Computed values

Formula & Space group & System & Theory & Remark & Result \\
\hline
neutral Sr atom interacting with a neutral La atom in vacuum & - & lowest state found, referenced to the free atoms & scalar-relativistic LDA & not checked against measurements & pair potential V(r) at r = 2.4 Å 0.497 eV; pair potential V(r) at r = 2.6 Å -0.254 eV; pair potential V(r) at r = 2.8 Å -0.654 eV; pair potential V(r) at r = 3 Å -0.839 eV \\
2H-MoTe$_{2}$ & P6$_{3}$/mmc & Ta$_{Mo}$ defect & r2SCAN+rVV10 & - & Bader charge on Ta for defect charge state q = -1 1.27 e \\
cubic Y2O3 & Ia-3 & Ru on Y's site, on the 8a site with 6 O neighbours at a mean 2.28 Å & HSE06 & - & E$_{ZPL}$ (hole capture, initial charge 0) 2.88 eV; reorganization energy for hole capture by the q = 0 defect 0.98 eV; average vibrational quantum for hole capture by a center of charge 0 65 meV; lower bound on the Huang–Rhys factor S for hole capture in charge state 0 15.0; crossing-point barrier for nonradiative multiphonon hole capture by the center in charge state 0 0.92 eV; luminescence band maximum for radiative capture of a hole by the defect with charge 0 1.90 eV \\
C diffusion into the Rh(110) surface & - & 1.6 × 10¹⁴ C atoms/cm², migration from the most favorable site no deeper than 2.15 Å to the most favorable one 2.15–4.3 Å deep & r2SCAN+rVV10 + harmonic transition-state theory on rescaled rev-vdW-DF2 geometries and vibrations & - & log₁₀ k (T = 200 °C, k in s⁻¹) -8.4; log₁₀ k (T = 300 °C, k in s⁻¹) -4.7; log₁₀ k (T = 400 °C, k in s⁻¹) -2.1 \\
β-Ga$_{2}$O$_{3}$ & C2/m & O$_{i}$-Ge$_{Ga}$, q = +1, sites: Ga (6 O at 1.94–2.08 Å) and O (3 Ga at 1.84–1.94 Å) & r2SCAN & - & Bader charge of one Ga atom 2.8 Å from the defect center 1.93 e; Bader charge of one Ga atom 3.0 Å from the defect center 2.00 e; Bader charge of one Ga atom 3.1 Å from the defect center 1.93 e; average partial charge from Bader analysis of 2 oxygen atoms 3.1 Å away from the defect center -1.28 e; Bader charge of one O atom 3.2 Å from the defect center -1.30 e; Bader charge of one Ga atom 3.5 Å from the defect center 2.00 e \\
monoclinic HfO2 & P21/c & Sn on Hf's site next to a vacancy of O, charge -1, spin 1/2, on the O site with 3 Hf at a mean 2.08 Å, about C1 symmetry, nucleus: Hf with 6 O at 2.03 to 2.19 Å, 3.4 Å from the atom with the most spin & HSE06 & the isotropic part lacks core polarization & ¹⁷⁷Hf Fermi contact hyperfine interaction 84.2 MHz; dipolar ¹⁷⁷Hf hyperfine coupling constant T (A∥ = a$_{iso}$ + 2T) 5.79 MHz \\
wurtzite AlN & P6$_{3}$mc & Ag$_{Al}$ defect, 1E20 defects/cc, defect charge -2, free-carrier scattering off & HSE06 (partly with r2SCAN force constants) + T-matrix and Boltzmann transport & the same calculation in r2SCAN missed its lab check on dopants that give free carriers; from a small supercell, whose images affect the defect strongly & mean rate of pure mass-difference scattering of phonons by defects at 2 THz 1.4 ns⁻¹; mean rate of pure mass-difference scattering of phonons by defects at 3 THz 12 ns⁻¹; mean rate of pure mass-difference scattering of phonons by defects at 4 THz 94 ns⁻¹; mean rate of pure mass-difference scattering of phonons by defects at 6 THz 160 ns⁻¹; mean rate of pure mass-difference scattering of phonons by defects at 8 THz 60 ns⁻¹; mean rate of pure mass-difference scattering of phonons by defects at 12 THz 67 ns⁻¹ \\
gas-phase reaction Ta(CH3)3Cl2 → Ta(CH2)(CH3)Cl2 + CH4 & - & - & ωB97M-V//PBE0-D3(BJ) & this method missed its lab check on main-group barriers & one-step enthalpy of activation, 298 K 166.7 kJ mol⁻¹ \\
reaction MoHCp(CO)3(g) + 5/2 HCHO(g) → Mo(s) + 5/2 C2H2(g) + 11/2 CO(g) + 3 H2(g) & - & - & optB88-vdW//rev-vdW-DF2 & this method missed its lab check, putting depositions too far uphill & reaction energy (electronic) 8.84 eV; Δ$_{r}$G at 200 °C, p$_{i}$ = 1 bar for every gas 2.87 eV; Δ$_{r}$G at 300 °C, p$_{i}$ = 1 bar for every gas 1.80 eV; Δ$_{r}$G at 400 °C, p$_{i}$ = 1 bar for every gas 0.73 eV \\
reaction Al(EtCp)Cl* → AlCl* + (EtCp)* on Al/Ir-terminated IrAl(110) & - & - & r2SCAN+rVV10//rev-vdW-DF2 & the same calculation in rev-vdW-DF2 missed its lab check & E$_{TS}$ − E$_{IS}$, with the adsorbed reactant as initial state 0.37 eV \\
electron-impact ion-pair formation from gas-phase BH$_{2}$ giving BH⁺ and H⁻ & - & - & r2SCAN-D4//ωB97X-D3(BJ) & not checked against measurements & thermochemical threshold at 0 K 12.61 eV \\
Mo/Ti(0001) (single adatom, 1.5% biaxial compression) & - & - & transition-state theory on RPBE with PBEsol's prefactor & not checked against measurements; functionals disagree on its spin; only a scale, as the barrier is under 3 kT & site-to-site jump frequency per path along the easiest direction at 250 °C 8.8e+10 s⁻¹; site-to-site jump frequency per path along the easiest direction at 400 °C 1.7e+11 s⁻¹ \\
alpha-quartz SiO2 & P3221 & Ga on Si's site next to interstitial H, charge -1, spin 1/2, about C1 symmetry, nucleus: O with 2 Si at 1.61 to 1.62 Å, 3.27 Å from the atom with the most spin & r2SCAN on HSE06 geometries & this charge is never the stable one & oxygen-17 quadrupole coupling constant (QCC) -5.14 MHz; atomic spin population (Voronoi partitioning) 0.023 electrons \\
O_i defect in amorphous Ga-Zn oxide, cation ratio Ga:Zn = 2:1 & - & defect charge -1, two Ga–O bonds of 1.82 and 1.95 Å and one Zn–O bond of 1.95 Å & r2SCAN & a learned potential made the glass & QTAIM charge of that O atom -1.33 e \\
Pt(CH$_{2}$CHCH$_{2}$)$_{2}$–purge–SiHCl$_{3}$–purge–H$_{2}$–purge sequence for thermal ALD of PtSi on the Si-terminated PtSi(011) substrate (lattice constants b < a < c) & - & doses: 10 Pa for 2 s then 100 Pa for 10 s then 100 Pa for 10 s, with 5 s purges & a mean-field microkinetic model on RPBE//rev-vdW-DF2 (worse than guessing on published processes) & this model missed its lab check; growth from the precursor alone may be false; the model has no sink for the precursor's carbon, so any that stays limits growth; saturation is unsure, as dense layers rebuild the surface; self-limited growth, off the film's composition, with solid C favoured & net GPC (Pt, 300 °C) 2.0 atoms/nm²; net GPC (Si, 300 °C) 0.0088 atoms/nm² \\
fluorinated monoclinic ZrO2(-111), with 18.0 F per nm² & - & reaction Zr* + 4 F* + SiH4(g) → Zr vacancy + ZrHF3(g) + SiH3F(g) at a top Zr atom (originally bonded to already come out onto the surface, 6.4 Å from its site, and has 6 F), in a rebuilt form of the surface, 1.33 nm² cell & r2SCAN+rVV10 & this method missed its lab check on which materials etch; the surface has many rebuilt forms, and lower ones may exist; the surface is metastable, as it has a lower form & overall reaction energy per removed atom 3.62 eV \\
gaseous ZnEtBr & - & name: bromo(ethyl)zinc & ωB97M-V//ωB97X-D3(BJ) & - & Zn 4s character of the added electron's orbital in the geometry-optimised anion 46 %; C 2p character of the added electron's orbital in the geometry-optimised anion 14 %; Br 4p character of the added electron's orbital in the geometry-optimised anion 8 %; C 2s character of the added electron's orbital in the geometry-optimised anion 5 %; share of the attached electron's orbital in the relaxed anion not accounted for by the isolated atoms' occupied shells 26 %; root-mean-square orbital radius r$_{rms}$ of the excess electron (relaxed anion) 2.3 Å \\
diamond cubic Si & Fd$\bar{3}$m & O$_{i}$-C$_{i}$, charge +1, spin 1/2, about Cs symmetry, nucleus: Si with 4 Si at 2.33 to 2.36 Å, 3.16 Å from the atom with the most spin, mean of 2 alike & PBEsol on HSE06 geometries & sensitive to the k-mesh & atomic spin population (Voronoi partitioning) 0.028 electrons \\
bare Cu(111) & - & O atom (bonded to H and C, and to Cu of the surface) of intact adsorbed BuOH, coverage 1.14 per nm² & r2SCAN+rVV10 & - & O–H bond length 0.97 Å; O–C bond length 1.45 Å; bond length between adsorbate O and surface Cu 2.17 Å; vertical position with respect to the top non-H surface atom prior to adsorption 2.3 Å \\
bare NiAl(110) & - & reaction [C6H6N]* + HfCl4 → Cl* + [C6H6N]HfCl3 at a full inhibitor layer of aniline (bound by aniline → C6H6N* + ½ H2; 4.3 per nm²), 0.92 nm² cell & optB88-vdW//r2SCAN+rVV10 & not checked against measurements; a lower path may exist; from a constrained structure, not a true saddle & E$_{TS}$ − E(separated reactants) 1.55 eV; transition-state energy relative to the adsorbed state 2.05 eV \\
Ru(C$_{2}$H$_{5}$)(CO)(ads) → Ru(C$_{2}$H$_{5}$)(ads) + CO(ads) on Ru(10$\bar{1}$5) & - & - & harmonic transition-state theory on optB88-vdW//rev-vdW-DF2 & the same calculation in rev-vdW-DF2 missed its lab check on barriers & log10 of the forward rate constant in s⁻¹ at 200 °C 11.5; log10 of the forward rate constant in s⁻¹ at 300 °C 11.8; log10 of the forward rate constant in s⁻¹ at 400 °C 12.0; log10(k$_{rev}$/s⁻¹) at 300 °C, per site at unit coverages 10.9 \\
amorphous In-Ga-Zn-O (In:Ga:Zn = 3:1:2) & - & Ga atom (neighbours O at 1.82, 1.87, 1.90, 2.01 and 2.12 Å; nearest metal Zn at 2.84 Å), sample 1, generated by quenching, no defect introduced & HSE06 ΔSCF on r2SCAN geometries & not checked against measurements; a learned potential made the glass & Ga 2p core-level shift (CLS) from the mean Ga binding energy in the pristine film 0.04 eV \\
elementary step *HCl → *Cl + *H on the Si-terminated (10$\bar{1}$2) surface of TaSi$_{2}$ & - & - & r2SCAN+rVV10//rev-vdW-DF2 & not checked against measurements & Δ$_{r}$E for separately adsorbed species -1.68 eV \\
SiHCH$_{2}$CHCH$_{2}$* on the Ni-terminated δ-Ni$_{2}$Si(100) surface (axes b < a < c) & - & - & optB88-vdW//rev-vdW-DF2 & the same calculation in rev-vdW-DF2 missed its lab check & ΔE$_{form}$ with CH$_{4}$, SiH$_{4}$ and H$_{2}$ gases as the energy reference 1.12 eV \\
the gas-phase reaction HfCl3 → HfCl2 + Cl & - & - & a collision-limit estimate on ωB97M(2)//PBE0-D3(BJ) & not checked against measurements & log10(k∞,max/s⁻¹) at 200 °C -38.7; log10(k∞,max/s⁻¹) at 300 °C -29.1; log10(k∞,max/s⁻¹) at 400 °C -22.3 \\
amorphous In-Ga-Zn oxide (In:Ga:Zn = 4:2:3) & - & O atom (bonded to 3 In and 1 Zn; 3.27 Å from the defect) at an O vacancy holding one H (charge -1; as H on metal; the missing O was bonded to 1 In, 1 Ga and 2 Zn; nearest metals In at 1.4 Å, In at 2.1 Å, In at 2.1 Å, Zn at 3.0 Å and Ga at 3.4 Å) & LAK on r2SCAN geometries & such values missed their lab check; a learned potential made the glass; metals trap two of the electrons, and in HSE06 such forms are almost never as stable as charge +1 & ¹⁷O quadrupole coupling C_Q (eQV_zz/h) -2.41 MHz \\
amorphous In-Ga-Zn oxide (In:Ga:Zn = 3:2:1) & - & O atom (of a hydroxyl; neighbours In at 2.04 Å (which has 5 O), In at 2.16 Å (6 O); H at 0.984 Å; 0.98 Å from the defect) at interstitial H (charge -1; as a hydroxyl; nearest metals In at 2.6 Å, In at 2.7 Å, In at 2.9 Å, In at 2.9 Å and Ga at 3.2 Å) & r2SCAN ΔSCF & a learned potential made the glass; it may ionize in a larger cell; metals trap two of the electrons, and in HSE06 such forms are almost never as stable as charge +1; without the cell's charged background, about 0.2 eV higher per unit of positive charge & O 1s core-level shift (CLS) from the mean O binding energy in the pristine film 1.28 eV \\
gas-phase reaction Cu(OEt) → CuH + MeCHO & - & - & ωB97M-V//PBE0-D3(BJ) & not checked against measurements & ΔrH(298 K) 47.0 kJ mol⁻¹; reaction free energy at 298 K and 1 bar 6 kJ mol⁻¹; reaction free energy at 500 K and 1 bar -23 kJ mol⁻¹; reaction free energy at 700 K and 1 bar -52 kJ mol⁻¹ \\
Si0.5Ge0.5(100)-(2×1), with one H on each dimer atom & - & Cl atom (in Cl2HMoO; bonded to Mo; one of 2 alike) of reacted MoO2Cl2 (split into Cl2HMoO (with H from the slab, on Ge) and O (on Si)), coverage 0.82 per nm² & PBEsol ΔSCF on r2SCAN+rVV10 geometries & its lab check passed, but had no case like this; one random arrangement of the alloy; other products may be lower; less sure, as electrons probably drifted into a level that the hole pulls down & Cl 2p3/2 core ionization energy (relative to the vacuum level of the surface with no adsorbate, calibrated using one experimental peak) 203.84 eV \\
chlorine transfer from adsorbed SiCl$_{3}$I to the Si-terminated HfSi(210) surface (b < c < a setting) to form adsorbed SiCl$_{2}$I & - & - & harmonic transition-state theory on optB88-vdW//rev-vdW-DF2 & the same calculation in rev-vdW-DF2 missed its lab check on barriers; an adsorbate has partly split; it probably has a faster way to split; no saddle was found on the path & log10 of the forward rate constant in s⁻¹ at 200 °C 13.0; log10 of the forward rate constant in s⁻¹ at 300 °C 13.1; log10 of the forward rate constant in s⁻¹ at 400 °C 13.1 \\
amorphous InGaZnO4 & - & O atom (bonded to 1 In, 1 Ga and 1 Zn; 2.93 Å from the defect) at an O vacancy (charge 0; the missing O was bonded to 1 In, 2 Ga and 1 Zn; nearest metals In at 1.6 Å, Zn at 2.0 Å, Ga at 2.3 Å, Ga at 2.5 Å and Ga at 2.8 Å) & r2SCAN & not checked against measurements; a learned potential made the glass; with the core hole its sign may differ & ΔE$_{B}$(O 1s, initial state) with respect to the pristine-film O average -0.22 eV; O 1s BE shift (initial state only, same atom, defective minus pristine) 0.06 eV \\
ZnO:F (P63mc, [F] = 1.2×10²¹ cm⁻³, 2.78% of O sites) & - & regularly spaced neutral dopants, constrained to the pristine r2SCAN cell, no SO coupling & r2SCAN & the same calculation in HSE06 missed its lab check & E$_{F}$ − E$_{VBM}$ 2.376 eV; energy upshift ΔE of the fundamental absorption edge 1.281 eV; optical effective mass of the conduction electrons 0.474 m₀; Drude plasma frequency 1.85 eV \\